Simulation summary

## Ni5V (space group C2/m, monoclinic), ε_[001] = +1.5%, uniaxial
LDA results
density of states within about 0.2 eV of the Fermi level: 1.028 states/eV per atom

## Ag4RuTi3 (space group P4/mmm, tetragonal)
AM05 results
density of states within about 0.2 eV of the Fermi level: 0.848 states/eV per atom
spin polarisation near the Fermi level: 3.65 %
largest spin moment on one atom: 0.553 μB